Computed values

- tetragonal Ag<sub>2</sub>MgGeS<sub>4</sub> (I-4), vacant Mg site: hybrid DFT (HSE06) (remark: further charges may be stable) ε(0/2+) − E<sub>v</sub> 0.39 eV, E<sub>c</sub> − ε(0/2+) 2.04 eV, ε(2-/0) − E<sub>v</sub> 1.03 eV, E<sub>c</sub> − ε(2-/0) 1.40 eV
- rhombohedral CaBi<sub>2</sub>HfO<sub>6</sub> (R3), N-for-O substitution, site 9b at 0.01 0.42 0.78: r2SCAN with HSE06 band edges ε(2+/3+) − E<sub>v</sub> 0.73 eV, E<sub>c</sub> − ε(2+/3+) 3.55 eV
- monoclinic InGaZnO<sub>4</sub> (P2/m), complex formed by a vacant O site and a vacant O site, an ordered alloy: DFT (r2SCAN) ε(0/2+) − E<sub>v</sub> 1.82 eV
- trigonal Ge<sub>2</sub>As<sub>2</sub>Se<sub>5</sub> (P-3m1), vacant As site: r2SCAN+rVV10 with HSE06 band edges (remark: By its imaginary polar vibration the perfect crystal would distort at 0 K, and these numbers are for the undistorted form; Its formation energy is below zero at every Fermi level, so either the crystal takes up this defect in bulk, or a competing phase that would limit it isn't listed) ε(-/0) − E<sub>v</sub> 0.00 eV, E<sub>c</sub> − ε(-/0) 0.74 eV, ε(2-/-) − E<sub>v</sub> 0.00 eV, E<sub>c</sub> − ε(2-/-) 0.74 eV, ε(3-/2-) − E<sub>v</sub> 0.01 eV, E<sub>c</sub> − ε(3-/2-) 0.73 eV
- orthorhombic Y<sub>3</sub>O<sub>4</sub>Br (Cmcm), vacant Br site: hybrid DFT (HSE06) ε(0/+) − E<sub>v</sub> 4.25 eV, E<sub>c</sub> − ε(0/+) 1.52 eV, ε(-/0) − E<sub>v</sub> 4.95 eV, E<sub>c</sub> − ε(-/0) 0.82 eV
- wolframite InTaO<sub>4</sub>, Mg-for-In substitution: hybrid DFT (HSE06) (remark: further charges may be stable) ε(0/+) − E<sub>v</sub> 0.33 eV, E<sub>c</sub> − ε(0/+) 4.97 eV, ε(-/0) − E<sub>v</sub> 0.80 eV, E<sub>c</sub> − ε(-/0) 4.50 eV
- trigonal Ag<sub>2</sub>GaAlO<sub>4</sub> (P-3m1), Si-for-Al substitution: r2SCAN with HSE06 band edges ε(0/+) − E<sub>v</sub> 2.37 eV, E<sub>c</sub> − ε(0/+) 0.06 eV
- c-Si, complex formed by a substitutional P impurity and a substitutional P impurity: DFT (r2SCAN) ε(+/2+) − E<sub>v</sub> 0.12 eV, ε(0/+) − E<sub>v</sub> 0.44 eV
- AlSnSbO6 (P-31c), Si on Al's site: hybrid DFT (HSE06) (remark: further charges may be stable) ε(0/+) − E<sub>v</sub> 3.53 eV, E<sub>c</sub> − ε(0/+) 0.03 eV
- trigonal PbAs<sub>2</sub>O<sub>6</sub> (P-31m), vacant O site: DD-RSH-CAM (remark: further charges may be stable) ε(2-/2+) − E<sub>v</sub> 3.21 eV, E<sub>c</sub> − ε(2-/2+) 1.75 eV
- hexagonal Bi<sub>3</sub>(TeO<sub>6</sub>)(BO<sub>3</sub>) (P6<sub>3</sub>), vacant Te site: r2SCAN with HSE06 band edges ε(6-/4-) − E<sub>v</sub> 1.93 eV, E<sub>c</sub> − ε(6-/4-) 2.10 eV
- α-Al2O3 (R-3c), La on Al's site next to a vacancy of O: hybrid DFT (HSE06) (remark: a lower state of La_Al–v_O(+3) may be missing) ε(2+/3+) − E<sub>v</sub> 0.20 eV, E<sub>c</sub> − ε(2+/3+) 7.90 eV